Calculated properties

compound	system	method	remark	E$_{TS}$(covered) − E$_{TS}$(clean), both relative to the gas phase [eV]
reaction Ru(MeCp)2* → Ru(cyclo[C(CH2)CHCHCHCH])(MeCp)* + H* on Ru(0001) precovered with 10.1 H per nm²	lateral cell area: 1.59 nm²	RPBE//rev-vdW-DF2	the search may have missed a lower arrangement of the layer	0.32
the reaction Si3H8* → SiH3SiH2SiH2* + H* on Si-terminated tetragonal WSi2(112) precovered with 9.6 CO per nm²	1.24 nm² cell	r2SCAN+rVV10//rev-vdW-DF2	the same calculation in rev-vdW-DF2 missed its lab check on clean surfaces' barriers; the layer has a lower arrangement that the search missed; the surface itself rearranges; counts from the reactant's rearranged layer; the top may be too high, as its layer is in a higher form than the reactant's; the search may have missed a lower arrangement of the layer; may include a further rebuilding of the surface; the layer is metastable; only an estimate, as no saddle converged; it binds differently on the clean surface; the top lies below the separated reactants or products	1.06
reaction Rh(EtCp)(cod)* → Rh(cyclo[CCH2CH2CHCHCH2CH2CH])(EtCp)* + H* on Rh(211) precovered with 7.9 O per nm²	1.78 nm² cell, cod: 1,5-cyclooctadiene	rev-vdW-DF2	this method missed its lab check on clean surfaces' barriers; the layer rearranges into a higher form than its reference, and a lower one may exist; it binds differently on the clean surface	2.12
the reaction MoO2Cl2* + Al* → MoO2Cl* + AlCl* on Mo(110) precovered with 14.3 Al per nm²	1.12 nm² cell	RPBE//rev-vdW-DF2	the barrier may be too low, as DFT didn't follow the whole path; the clean surface was searched harder than the layer	1.22
reaction N2H4* → 2 NH2* on Ir(211) precovered with 1.6 hfac per nm²	1.82 nm² cell, hfac: hexafluoroacetylacetonate	optB88-vdW//rev-vdW-DF2	the same calculation in rev-vdW-DF2 missed its lab check on clean surfaces' barriers; the clean surface's cell may differ in width	-0.59
reaction Mo((CH3)3CN)2(N(CH3)2)2* → Mo((CH3)3CN)2(CH3NCH2)(N(CH3)2)* + H* on Si-terminated tetragonal MoSi2(112) precovered with 4.8 Cl per nm²	lateral cell area: 1.65 nm²	rev-vdW-DF2	this method missed its lab check on clean surfaces' barriers; the surface itself rearranges; the layer rearranges into a higher form than its reference, and a lower one may exist; it binds differently on the clean surface	1.63
reaction Pt(CH3)2(CO)2* → Pt(CH3)(CO)2* + CH3* on Si-terminated PtSi(011) (axes b < a < c) precovered with 5.7 I per nm²	lateral cell area: 1.58 nm²	r2SCAN+rVV10//rev-vdW-DF2	the same calculation in rev-vdW-DF2 missed its lab check on clean surfaces' barriers; the surface itself rearranges; the layer rearranges into a higher form than its reference, and a lower one may exist; it binds differently on the clean surface	2.66
splitting of surface-bound AlI$_{3}$ into surface-bound AlI$_{2}$ and I on the Al/Sc-terminated (111) face of Al$_{3}$Sc already carrying 8.6 adsorbed chlorine atoms per square nanometer	lateral cell area: 1.16 nm²	RPBE//rev-vdW-DF2	the saddle has no imaginary mode on a rigid slab; it binds differently on the clean surface	3.23
reaction HCl* → Cl* + H* on Ru/Si-terminated CsCl-type RuSi(110) precovered with 8.2 Cl per nm²	lateral cell area: 0.97 nm²	optB88-vdW//rev-vdW-DF2	the same calculation in rev-vdW-DF2 missed its lab check on clean surfaces' barriers; the layer has a lower arrangement that the search missed; the surface itself rearranges; the layer rearranges into a higher form than its reference, and a lower one may exist; the search may have missed a lower arrangement of the layer; it binds differently on the clean surface	0.44
the reaction Ti(CH3CH(CH3)O)4* → Ti(CH3CH(CH3)O)3* + CH3CH(CH3)O* on Si-terminated C54-TiSi2(111) precovered with 4.4 I per nm²	1.82 nm² cell	rev-vdW-DF2	this method missed its lab check on clean surfaces' barriers; the surface itself rearranges; the layer rearranges into a higher form than its reference, and a lower one may exist; only an estimate, as no saddle converged; it binds differently on the clean surface	0.49
reaction Al(C2H5)3* → Al(C2H5)2* + C2H5* on Al/Ni-terminated NiAl(110) precovered with 3.0 Me-amd per nm²	1.64 nm² cell, Me-amd: N,N'-dimethylacetamidinate	optB88-vdW//rev-vdW-DF2	the same calculation in rev-vdW-DF2 missed its lab check on clean surfaces' barriers; the barrier may be too high, as the path starts above the reactants' lowest state; it binds differently on the clean surface; the clean surface's cell may differ in width	2.10
surface reaction Si$_{2}$H$_{6}$(ads) → 2 SiH$_{3}$(ads) on Ni/Si-terminated NiSi(111) with 8.6 CO per nm² coadsorbed	lateral cell area: 1.16 nm²	optB88-vdW//rev-vdW-DF2	the same calculation in rev-vdW-DF2 missed its lab check on clean surfaces' barriers; the saddle has no imaginary mode on a rigid slab; the surface itself rearranges; the layer rearranges into a higher form than its reference, and a lower one may exist; DFT didn't follow the whole path; it binds differently on the clean surface	1.40
reaction SiH3CH3* → CH3* + SiH3* on Co/Si-terminated CoSi(100) precovered with 1.9 (EtCp) per nm²	lateral cell area: 1.56 nm²	r2SCAN+rVV10//rev-vdW-DF2	the same calculation in rev-vdW-DF2 missed its lab check on clean surfaces' barriers; the clean surface was searched harder than the layer; the slab's lower magnetic state isn't used; the clean surface's cell may differ in width; the clean surface's value is doubtful	0.13